Cu1 Zn6 Zr2 (No. 191) | r2SCAN | theoretical energy band gap 0.00 eV